tetragonal In2S3, point defect Nb_In; the study of a defect in HSE06 (with r2SCAN's lattice and size correction); EC − ED (HSE06): 0.48 eV; deepest defect transition level measured from the nearer of the VBM and CBM (HSE06): 0.70 eV
B3 MgSe, vanadium substituting for Mg; the study of a defect in HSE06 (with r2SCAN+rVV10's lattice and size correction); EC − ED (HSE06): 1.80 eV; deepest defect transition level measured from the nearer of the VBM and CBM (HSE06): 1.80 eV
Ag3InGa2Se6 (space group I-4), point defect F_i; the study of a defect in HSE06 (with r2SCAN+rVV10's lattice and size correction); EC − ED (HSE06): 1.01 eV; EA − E_VBM of the defect (HSE06): 0.29 eV; deepest defect transition level measured from the nearer of the VBM and CBM (HSE06): 0.29 eV
Sn3WO6 (space group C2/c), interstitial Ni; the study of a defect in HSE06 (with r2SCAN+rVV10's lattice and size correction); EC − ED (HSE06): 0.78 eV; deepest defect transition level measured from the nearer of the VBM and CBM (HSE06): 0.78 eV
Bi14MoO24 (space group P1), point defect Ru_Bi; the study of a defect in HSE06 (with r2SCAN's lattice and size correction); EC − ED (HSE06): 2.09 eV; EA − E_VBM of the defect (HSE06): 2.92 eV
Bi3SbTe6 (space group P21/m), point defect Te_Sb; the study of a defect in HSE06 (with r2SCAN+rVV10's lattice and size correction); EC − ED (HSE06): 0.39 eV; EA − E_VBM of the defect (HSE06): 0.57 eV
ordered Hf0.25Zr0.75O2 (space group P1), point defect Mo_Hf; the study of a defect in HSE06 (on r2SCAN's structures); EC − ED (HSE06): 3.01 eV; EA − E_VBM of the defect (HSE06): 3.83 eV; deepest defect transition level measured from the nearer of the VBM and CBM (HSE06): 2.53 eV
CsPrSe2 (space group R-3m), point defect Ga_i; the study of a defect in HSE06 (with r2SCAN+rVV10's lattice and size correction) (remark: 4f levels left out); EC − ED (HSE06): 0.29 eV; deepest defect transition level measured from the nearer of the VBM and CBM (HSE06): 1.23 eV
ordered Ga0.75Al0.25P (space group P-43m), point defect Sn_Al; a hydrogen-like model (on r2SCAN's band mass) (remark: a hydrogen-like estimate); EC − ED (HSE06): 0.04 eV; deepest defect transition level measured from the nearer of the VBM and CBM (HSE06): 0.04 eV
Na3ErV2O8 (space group P21/c), Cu on Na's site; the study of a defect in HSE06 (with r2SCAN's lattice and size correction) (remark: 4f levels left out); EC − ED (HSE06): 2.10 eV; deepest defect transition level measured from the nearer of the VBM and CBM (HSE06): 2.10 eV
cotunnite HfO2 (space group Pnma), point defect As_Hf; the study of a defect in HSE06 (with r2SCAN's lattice and size correction); EC − ED (HSE06): 3.25 eV; EA − E_VBM of the defect (HSE06): 1.75 eV; deepest defect transition level measured from the nearer of the VBM and CBM (HSE06): 1.75 eV
Sn2WO5 (space group P21/c), point defect Si_i; the study of a defect in HSE06 (with r2SCAN+rVV10's lattice and size correction); EC − ED (HSE06): 0.39 eV; deepest defect transition level measured from the nearer of the VBM and CBM (HSE06): 1.11 eV